DFT results

| formula | functional | result |
|---|---|---|
| Pnma Cd2GeAs4(100) on P-3m1 Ge2Sb2Te5(0001) | r²SCAN+rVV10 | work per unit area to separate the interface into two free surfaces 0.357 J m-2; shortest film–substrate distance 2.70 angstrom; dipole potential step across the interface 0.633 eV |
| GaSe (0001) (P6_3/mmc) grown on CuAlS2 (101) (I-42d) | r²SCAN+rVV10 | work per unit area to separate the interface into two free surfaces 0.214 J m-2; shortest film–substrate distance 3.36 angstrom; dipole potential step across the interface -0.0641 eV |
| P63/mmc Ti2GaC(0001) on Fm-3m Cu(111), fit 2 | r²SCAN+rVV10 | work per unit area to separate the interface into two free surfaces 4.28 J m-2; shortest film–substrate distance 2.49 angstrom; contact potential Vc -0.215 eV |
| MgO (100) (Fm-3m) grown on Ag3AsS3 (11-20) (R3c) | r²SCAN+rVV10 | work per unit area to separate the interface into two free surfaces 0.564 J m-2; shortest film–substrate distance 2.30 angstrom; dipole potential step across the interface -1.19 eV |